Simulation summary

r²SCAN run on PbIn2S4 in Pnma, no. 62 finished: polaron-renormalized hole effective mass = 2.3 m_e
r2SCAN+rVV10 and r2SCAN run on GeNF in Cmc21, no. 36 finished: polaron-renormalized hole effective mass = 5.1 m_e
r²SCAN run on half-Heusler TiPdSn finished: polaron-renormalized hole effective mass = 1.3 m_e
r²SCAN run on ZnTa2O6 in Imm2, no. 44 finished: polaron-renormalized hole effective mass = 5.4 m_e
r2SCAN+rVV10 and r2SCAN run on BiSeBr in Pnma finished: polaron-renormalized hole effective mass = 1.4 m_e
r2SCAN+rVV10 and r2SCAN run on Mo3Se4S2 in P3m1, no. 156 finished: polaron-renormalized hole effective mass = 1.1 m_e
r²SCAN run on CdTiO3 in Pmc21, no. 26 finished: polaron-renormalized hole effective mass = 9.8 m_e
r²SCAN run on Sr2NbN3 in C2/c, no. 15 finished: polaron-renormalized hole effective mass = 4.4 m_e